Simulation summary

DFT-r2SCAN gives InZnKTe3 (Cc) a calculated Eg^dir of 1.39 eV.